According to r2SCAN, an O atom (bonded to 1 In and 2 Ga; 3.64 Å from the defect) at interstitial H (charge -1; as H on metal; nearest metals In at 1.9 Å, Zn at 1.9 Å, In at 2.3 Å, Ga at 3.1 Å and In at 3.3 Å) in amorphous InGaZnO4 with a low mass density of 4.75 g cm⁻³ (remark: such values missed their lab check; a learned potential made the glass; usually not the lowest form at this charge; includes a lasting rearrangement of the glass) has a ¹⁷O quadrupolar coupling constant C_Q of 4.26 MHz and a quadrupolar asymmetry parameter η_Q of 0.22.
At the LAK on r2SCAN geometries level, an O atom (bonded to 3 In; 3.48 Å from the defect) at interstitial H (charge -1; as a hydroxyl; nearest metals In at 2.7 Å, In at 2.7 Å, In at 2.8 Å, In at 3.0 Å and In at 3.1 Å) in am-In2O3 (remark: such values missed their lab check; a learned potential made the glass; it may ionize in a larger cell; metals trap two of the electrons, and in HSE06 such forms are almost never as stable as charge +1) shows a ¹⁷O quadrupolar coupling constant C_Q of 4.25 MHz.
At the LAK on r2SCAN geometries level, an O atom (of a hydroxyl; neighbours Ga at 1.99 Å (which has 4 O), In at 2.24 Å (6 O), In at 2.25 Å (6 O); H at 0.988 Å; 0.99 Å from the defect) at interstitial H (charge +1; as a hydroxyl; nearest metals In at 2.6 Å, Ga at 2.6 Å, In at 2.7 Å, Ga at 2.7 Å and Ga at 3.0 Å) in amorphous InGaZnO_x (In/Ga/Zn molar ratio 2/2/1) (remark: such values missed their lab check; a learned potential made the glass) shows a ¹⁷O quadrupolar coupling constant C_Q of -5.45 MHz and a quadrupolar asymmetry parameter η_Q of 0.25.
According to r2SCAN, an O atom (bonded to 4 Zn; 2.91 Å from the defect) at interstitial H (charge -1; as a hydroxyl; nearest metals Zn at 2.2 Å, Zn at 2.3 Å, Zn at 2.4 Å, Zn at 2.6 Å and In at 2.8 Å) in a-InZnO (In:Zn = 1:3) (remark: such values missed their lab check; a learned potential made the glass; it may ionize in a larger cell; metals trap two of the electrons, and in HSE06 such forms are almost never as stable as charge +1) has a ¹⁷O quadrupolar coupling constant C_Q of -2.54 MHz and a quadrupolar asymmetry parameter η_Q of 0.61.
At the HSE06 on r2SCAN geometries level, an O atom (bonded to 2 Ga and 1 Zn; 2.84 Å from the defect) at interstitial H (charge +1; as a hydroxyl; nearest metals Zn at 2.4 Å, In at 2.5 Å, Zn at 2.6 Å, In at 2.7 Å and Ga at 3.0 Å) in amorphous In-Ga-Zn oxide (In:Ga:Zn = 4:2:3) (remark: such values missed their lab check; a learned potential made the glass) shows a ¹⁷O quadrupolar coupling constant C_Q of 5.54 MHz.
At the r2SCAN level, an O atom (bonded to 3 In; 3.91 Å from the defect) at interstitial H (charge +1; as a hydroxyl; nearest metals Ga at 2.3 Å, Ga at 2.3 Å, Ga at 2.5 Å, Ga at 2.9 Å and In at 3.2 Å) in a-InGaO (In:Ga = 1:1) (remark: such values missed their lab check; a learned potential made the glass) shows a ¹⁷O quadrupolar coupling constant C_Q of 5.28 MHz and a quadrupolar asymmetry parameter η_Q of 0.48.
According to r2SCAN, an O atom (bonded to 1 Ga and 2 Zn; 3.77 Å from the defect) at an O vacancy holding two H (charge +2; as one H on metal and a hydroxyl; the missing O was bonded to 2 Ga and 1 Zn; nearest metals Ga at 1.9 Å, Ga at 2.0 Å, Zn at 2.9 Å, Ga at 3.3 Å and Ga at 3.3 Å) in amorphous InGaZnO_x (In/Ga/Zn molar ratio 1/3/2) (remark: such values missed their lab check; a learned potential made the glass) has a ¹⁷O quadrupolar coupling constant C_Q of 5.15 MHz and a quadrupolar asymmetry parameter η_Q of 0.43.
According to LAK on r2SCAN geometries, an O atom (bonded to 3 In and 1 Zn; 3.64 Å from the defect) at an O vacancy holding one H (charge +1; as H on metal; the missing O was bonded to 3 In and 1 Zn; nearest metals In at 2.0 Å, In at 2.3 Å, In at 2.5 Å, Zn at 2.6 Å and Zn at 2.6 Å) in amorphous In-Zn oxide (In:Zn = 1:1) (remark: such values missed their lab check; a learned potential made the glass) has a ¹⁷O quadrupolar coupling constant C_Q of 1.83 MHz.